## reaction RuOF4(g) + 2 NH3(g) → Ru(s) + N2(g) + H2O(g) + 4 HF(g)
CCSD(T) with measured sublimation enthalpies results
reaction enthalpy at 298 K: -5.52 eV

## reaction 2 MoOCl4(g) + 7 SiH2I2(g) → MoSi2(s) + MoO2Cl2(g) + 3/2 SiCl4(g) + 7/2 SiI4(g) + 7 H2(g)
ωB97M(2) with measured sublimation enthalpies and rev-vdW-DF2's formation energy of the solid results
remark: the same calculation in ωB97M-V missed its lab check
reaction enthalpy at 298 K: -7.04 eV

## reaction Mo(PhMe)2(g) + 7 N2H4(g) → Mo(s) + 14 HCN(g) + 15 H2(g)
CCSD(T) with measured sublimation enthalpies results
reaction enthalpy at 298 K: 9.37 eV

## reaction 3 RhCl(PF3)2(g) + 11 SiH3Cl(g) → Rh3Si4(s) + 6 PF3(g) + 7 SiCl2(g) + 33/2 H2(g)
ωB97M-V with measured sublimation enthalpies and rev-vdW-DF2's formation energy of the solid results
remark: this method missed its lab check
reaction enthalpy at 298 K: -0.03 eV

## reaction RhCl(PF3)2(g) + 1/6 Al(CH3)3(g) → Rh(s) + 1/6 AlCl3(g) + 2 PF3(g) + 1/2 CH3Cl(g)
ωB97M-V with measured sublimation enthalpies results
remark: this method missed its lab check
reaction enthalpy at 298 K: -1.01 eV

## the reaction 2/3 AlH3(N(CH3)3)(g) + 1/2 [NiCl2]2(g) → Ni(s) + 2/3 AlCl3(g) + 2/3 N(CH3)3(g) + H2(g)
ωB97M-V with measured sublimation enthalpies results
remark: this method missed its lab check
reaction enthalpy at 298 K: -2.57 eV

## reaction Ir(Me-amd)(CO)2(g) → Ir(s) + CH3CHNCH3(g) + HCN(g) + 2 CO(g) + 1/2 H2(g), Me-amd: N,N'-dimethylacetamidinate
CCSD(T) with measured sublimation enthalpies results
reaction enthalpy at 298 K: 2.18 eV

## reaction NbCp(CO)4(g) + Si2Cl6(g) + 23/6 H2(g) → NbSi2(s) + 5/3 CH3CCH(g) + 4 CO(g) + 6 HCl(g)
ωB97M(2) with measured sublimation enthalpies and rev-vdW-DF2's formation energy of the solid results
remark: the same calculation in ωB97M-V missed its lab check
reaction enthalpy at 298 K: 6.97 eV

## the reaction Ni(PF3)4(g) + SiH4(g) → NiSi(s) + 4 PF3(g) + 2 H2(g)
ωB97M(2) with measured sublimation enthalpies and rev-vdW-DF2's formation energy of the solid results
remark: the same calculation in ωB97M-V missed its lab check
reaction enthalpy at 298 K: 2.54 eV

## reaction 3 Mo(CO)6(g) + SiH3N(CH3)2(g) → Mo3Si(s) + CH3NCH2(g) + 18 CO(g) + 2 H2(g)
ωB97M(2) with measured sublimation enthalpies and rev-vdW-DF2's formation energy of the solid results
remark: the same calculation in ωB97M-V missed its lab check
reaction enthalpy at 298 K: 9.12 eV

## reaction TiF4(g) + 2 Si2H6(g) → TiSi2(s) + 2 SiF2(g) + 6 H2(g), per TiF4 consumed
ωB97M(2) with measured sublimation enthalpies and rev-vdW-DF2's formation energy of the solid results
remark: the same calculation in ωB97M-V missed its lab check
reaction enthalpy at 298 K: 0.44 eV

## the reaction 4/3 Al(N(CH3)2)3(g) + 1/2 [RhCl(CO)2]2(g) → RhAl(s) + 1/3 AlCl3(g) + 4 CH3NCH2(g) + 2 CO(g) + 2 H2(g)
CCSD(T) with measured sublimation enthalpies and rev-vdW-DF2's formation energy of the solid results
reaction enthalpy at 298 K: 3.14 eV

## reaction TaBr5(g) + 9 SiH3Cl(g) → TaSi2(s) + 5/2 SiBr2(g) + 9/2 SiCl2(g) + 27/2 H2(g)
ωB97M(2) with measured sublimation enthalpies and rev-vdW-DF2's formation energy of the solid results
remark: the same calculation in ωB97M-V missed its lab check
reaction enthalpy at 298 K: 8.44 eV

## reaction TiCl4(g) + 1/2 Si2Cl6(g) + 7/2 H2(g) → TiSi(s) + 7 HCl(g)
CCSD(T) with measured sublimation enthalpies and rev-vdW-DF2's formation energy of the solid results
reaction enthalpy at 298 K: 4.67 eV

## reaction Co(CH2CHCH2)(CO)3(g) + 2 SiH4(g) → CoSi2(s) + 3/2 C2H2(g) + 3 CO(g) + 5 H2(g)
ωB97M-V with measured sublimation enthalpies and rev-vdW-DF2's formation energy of the solid results
remark: this method missed its lab check
reaction enthalpy at 298 K: 1.38 eV

## the reaction 2 Ru(C6H6)(chd)(g) + 3 SiH2I2(g) → Ru2Si3(s) + 4 C6H6(g) + 5 H2(g) + 3 I2(g), chd: 1,3-cyclohexadiene
ωB97M(2) with measured sublimation enthalpies and rev-vdW-DF2's formation energy of the solid results
remark: the same calculation in ωB97M-V missed its lab check
reaction enthalpy at 298 K: -0.03 eV